[transition-state theory on r²SCAN+rVV10] a-SiO2 slab with 4.1 surface OH per nm², reaction Mo(cht)(CO)3 → Mo(cht)(CO)2* + CO (Mo(cht)(CO)3 = tricarbonyl(cycloheptatriene)molybdenum) at a full inhibitor layer of (dimethylamino)trimethylsilane (bound by SiMe3(NMe2) + H* → SiC3H9* + C2H7N; 2.8 per nm²), less one molecule per cell,, surface cell area 1.45 nm², p = 10 Pa (remark: not checked against measurements; from a constrained structure, not a true saddle; one patch of a glass that a learned potential made; the slab has a lower form; with estimated vibrations): Arrhenius E_a of the reaction from the adsorbed state at 250 °C = 2.00 eV, log10 of the first-order pre-exponential factor for reaction of the adsorbed species in s⁻¹ at 250 °C = 12.8, log10[k(250 °C)/s⁻¹] for the adsorbed precursor state reacting = -6.5, log10 of the reverse rate constant in s⁻¹ at 250 °C = 6.5, base-10 logarithm of the reactive sticking coefficient, 250 °C = -18.2
[HSE06 hybrid DFT] substitutional niobium on the tungsten sublattice of an unsupported 2H-WS2 monolayer at 2% tensile biaxial strain (remark: such sites, shapes and spins missed their lab check): net magnetic moment from spin at q = -1 = 0.0 μ_B, nearest-neighbor distance of the Nb atom (to S) in the -1 charge state = 2.46 Å, Bader charge of the Nb atom in charge state -1 = 1.70 e